formula  space group  system  functional  remark  calculated band gap [eV]  lab value
TiSiC2  #160  uniaxial ε_[11-20] = +1.6%, ε_⊥ = 0  HSE06+D3(BJ)  doubtful: the k-points may have missed a band edge, or a crossing of bands  2.04  -
Sn4S2TeSe  #6  -  GGA-PBE  -  0.53  -
BaSc2TiO6  #155  -  PBE0  -  4.04  -
Al2O3  #160  +1.5% [11-20] uniaxial strain  HSE06@PBE  -  5.69  unstrained Al2O3 (α, R-3c): band gap = 8.7 eV (single crystal)